Computed values

HSE03 run on NaBaHfBiO6 (F-43m, #216) finished: computed direct band gap = 2.909 eV
DFT-PBE run on B2NP (P3m1) finished: unit-cell edge length a = 2.898 angstrom, cell parameter along the c axis = 4.873 angstrom, D_calc = 3.120 g/cm^3, mean nearest-neighbour distance = 1.700 angstrom
DFT-PBE run on Ti6Fe7Cd16 (Fm-3m, #225) finished: formation energy = 0.21 eV/atom
PET-OMat-S (machine-learned potential) run on HfZr2N3 (P21/m, #11), +1.5% uniaxial deformation along [100], cell otherwise fixed finished: elastic strain energy = 3.161 meV atom⁻¹, uniaxial stress (+ tensile, − compressive) = 5.564 GPa
DFT-PBE run on TiRuO4 (P21/c, #14), biaxially strained by +2% in the (010) plane finished: net magnetic moment μ = 0.09 μ_B/atom
PET-MAD-S 1.6 (machine-learned potential) run on YScInN3 (P3m1, #156) finished: mean atomic volume = 12.8 Å³ per atom
DFT-PBE run on InAlPSb (P3m1, #156) finished: D(E) averaged from about 0.2 eV below to about 0.2 eV above E_F = 0.082 states/eV per atom
GFN1-xTB (tight binding) run on Al3GaP4 (P-43m, #215) finished: arithmetic mean of the Voigt and Reuss shear moduli = 34.21 GPa, Young's modulus E in the Hill approximation = 85.77 GPa, C11 = 91.91 GPa, C12 = 41.07 GPa, C44 = 41.73 GPa, Poisson's ratio (Voigt–Reuss–Hill average) = 0.254
DFT-r2SCAN run on B2NAs (P-4m2, #115), +1% (110) biaxial strain, out-of-plane dimension fixed finished: softest optical mode frequency at q = 0 (negative if unstable) = 321.4 1/cm
DFT-PBEsol run on WSiC2 (P3m1, #156) finished: D(E) averaged from about 0.2 eV below to about 0.2 eV above E_F = 0.389 states/eV per atom
DFT-PBEsol run on MnSe (P63/mmc) finished: unit-cell edge length a = 3.677 angstrom, cell parameter along the c axis = 6.048 angstrom, D_calc = 6.280 g/cm^3, mean nearest-neighbour distance = 2.606 angstrom, minimum first-shell coordination distance d_min of Se = 2.606 angstrom, longest Se bond length in the first coordination shell = 2.606 angstrom; vs experiment: a = 3.87, c = 6.3 Å (NiAs type, powder, 4.2 K, neutron diffraction); MnSe (Fm-3m): density = 5.59 g/cm³
DFT-PBEsol run on Hf2GeO6 (P-3m1, #164), at the lattice parameters of Hf2SnO6 finished: mean nearest-neighbour distance = 2.156 angstrom, mean distance between the germanium site and the 8 closest atoms = 2.142 angstrom
DFT-PBEsol run on Sr2MnVO6 (P4/mmm, #123), at 4 GPa finished: mean atomic volume = 10.8 Å³ per atom
DFT-PBEsol run on YSc2InN4 (I-4m2, #119), uniaxial strain ε = -2% along [001] finished: softest optical mode frequency at q = 0 (negative if unstable) = 130.1 1/cm
SCAN run on rock-salt aluminium arsenide finished: D(E) averaged from about 0.2 eV below to about 0.2 eV above E_F = 0.362 states/eV per atom, Fermi velocity averaged over the Fermi surface = 7.508 10⁵ m/s, relative energy vs. the wurtzite polymorph = 350.7 meV atom⁻¹
r²SCAN+D4 run on CuAu-ordered GaAlAs2, +3% uniaxial deformation along [100], cell otherwise fixed finished: CBM effective mass = 0.16 m₀